First-principles data

| crystal | space group | case | method | volume [Å³/atom] |
|---|---|---|---|---|
| orthorhombic Nb2SbO7F | #65 | -1.5% (001) biaxial strain | SevenNet-l3i5 (machine-learned potential) | 12.2 |
| trigonal Hf3TiC2S2 | #164 | P-3m1 chemical order, 5% hetero-pairs | DFT (r2SCAN) | 14.2 |
| cubic RuPtAgAl | #216 | - | MACE-MPA-0 (machine-learned potential) | 15.3 |
| monoclinic GaAlN2 | #12 | - | PET-OMAD-S (machine-learned potential) | 8.9 |
| Zr3TiS | Pm-3m | - | MACE-MPA-0 (machine-learned potential) | 22.5 |
| cubic MgPd2Zn | #225 | - | DFT (LDA) | 14.0 |
| rhombohedral Ta2W3 | #166 | -1.5% [0001] uniaxial strain | r2SCAN-L | 16.7 |
| rhombohedral Nb2PtAl3 | #166 | - | r2SCAN+SOC | 15.6 |